First-principles data

- non-crystalline In–Ga–Zn oxide with [In]:[Ga]:[Zn] = 2:1:3, In atom (bonded to 5 O and 1 H; to 5 O without the defect; 1.93 Å from the defect) at interstitial H (charge -1; as H on metal; nearest metals Ga at 1.6 Å, In at 1.9 Å, Zn at 2.7 Å, Zn at 3.0 Å and Ga at 3.2 Å): r2SCAN (remark: such values missed their lab check, which had only other elements; a learned potential made the glass; usually not the lowest form at this charge) quadrupole coupling C_Q of ¹¹⁵In 262 MHz, field-gradient asymmetry η 0.79
- TiN (Fm-3m, no. 225), free-standing (100) nanofilm (thickness 1.06 nm), 5 atomic layers, with 5.6 N atoms/nm² adsorbed in an ordered layer on the top face: r2SCAN (remark: the adsorbed layer is unstable against desorbing as molecules) height of N above the film's highest atom 1.14 Å, shortest distance from adsorbed N to N 1.41 Å
- Ga7AlAs8 (F-43m), In on Ga's site, an ordered alloy, on the 24g site with 4 As neighbours at a mean 2.46 Å: DD-RSH-CAM distance from the In atom to its nearest neighbour, As (charge 0) 2.58 Å, displacement of the In atom from the lattice site (charge 0) 0.02 Å
- MgZn7Se8 (F-43m), interstitial Si, an ordered alloy, with the pure elements as reservoirs: rev-vdW-DF2 with HSE06 band edges (remark: a lower state may be missing; not checked against measurements) formation energy with Fermi level in mid gap 3.25 eV, most stable charge with Fermi level in mid gap 2 e
- Si, Te on a lattice site complexed with Bi on a lattice site, in its lowest form at each charge: HSE06 (remark: the pair may not be bound) lowest principal value of the elastic dipole (positive if it expands the crystal) (charge +3, Fermi level at the valence band top) 16.5 eV, middle principal value of the elastic dipole (positive if it expands the crystal) (charge +3, Fermi level at the valence band top) 18.3 eV, highest principal value of the elastic dipole (positive if it expands the crystal) (charge +3, Fermi level at the valence band top) 18.3 eV
- 4H-SiC (P63mc), B on Si's site next to Sc on Si's site, 4H polytype, charge -1, Cs symmetry, local vibrational mode: the 2nd highest of 4, mostly of atoms other than the defect's B, in a phonon gap: PBEsol at r2SCAN's lattice (remark: its lab check passed, but had no case like this) harmonic wavenumber 685 cm-1
- amorphous Ga-Zn-O with Ga:Zn = 5:1, O atom (bonded to 1 Ga and 2 Zn; 3.06 Å from the defect) at an O vacancy holding one H (charge -1; as H on metal; the missing O was bonded to 3 Ga and 1 Zn; nearest metals Ga at 1.6 Å, Ga at 1.7 Å, Ga at 2.3 Å, Zn at 2.6 Å and Ga at 3.4 Å): r2SCAN (remark: not checked against measurements; a learned potential made the glass; metals trap two of the electrons; without the cell's charged background, about 0.2 eV higher per unit of positive charge; with the core hole its sign may differ) initial-state O 1s binding-energy shift (relative to its element's mean in the defect-free film) -0.16 eV, initial-state O 1s binding-energy shift (relative to the same atom without the defect) 0.23 eV
- amorphous In-Ga-O with In:Ga = 1:5, O atom (bonded to 3 Ga; 2.62 Å from the defect) at an O vacancy holding one H (charge -1; as H on metal; the missing O was bonded to 3 Ga; nearest metals Ga at 2.0 Å, Ga at 2.2 Å, Ga at 2.2 Å, Ga at 3.4 Å and In at 3.5 Å): LAK on r2SCAN geometries (remark: such values missed their lab check; a learned potential made the glass; it may ionize in a larger cell; metals trap two of the electrons, and in HSE06 such forms are almost never as stable as charge +1) quadrupole coupling C_Q of ¹⁷O 4.91 MHz
- interstitial H in the near-interface region of the Al$_{2}$SiO$_{5}$/GaN(0001) system, 3.3 Å into the amorphous Al2SiO5 from interface 2, the N face, (000-1), of GaN against Al2SiO5, bonded to 1 O at charge +1, bonded to 2 Al at charge -1: r2SCAN (remark: one site in one model; includes a wider rearrangement of the stack; not converged with the cell's size; the same calculation in HSE06 missed its lab check) effective correlation energy U (charge 0) -3.90 eV
- Sn-alloyed BaZrO$_{3}$ perovskite with 4 Sn on the Zr sublattice per 8 formula units, one quasi-random cell, stress-free, space group P42/mmc, pseudocubic axes a ≤ b ≤ c: PBEsol on r2SCAN+rVV10 geometries (remark: not checked against measurements) mean Born effective charge of Sn along a 4.54 e, mean Born effective charge of Sn along b 4.54 e, mean Born effective charge of Sn along c 4.57 e, mean Born effective charge of O along a -2.66 e, mean Born effective charge of O along b -2.66 e, mean Born effective charge of O along c -2.67 e
- reaction Co(CH3CH(CH2)CH3)(tmeda)Cl* → Co(CH3C(CH2)CH3)(tmeda)Cl* + H* on Al/Co-terminated CoAl(110), tmeda: tetramethylethylenediamine: optB88-vdW//rev-vdW-DF2 (remark: this method puts whole depositions too far uphill; a bond is so stretched that an adsorbate may be little more than its pieces) reaction energy (each species adsorbed separately) 0.00 eV
- the aqueous cleavage of the Si-Ge bond of Si(OH)3-GeH3 (a cluster model of SiGe) by F⁻ with NH4⁺, 3 further explicit waters, etchant at 1 mol/L, its parts already together, associative path: LC-ωPBE-D3(BJ)/SMD//B3LYP-D4 (remark: this method missed its lab check; the change with temperature is unreliable; ωB97M-V's barriers for Ge and SiGe are far above those from measured etch rates) log10 of the Eyring rate per bond in s⁻¹ (80 °C, 1 mol/L of preassociated etchant) 3.1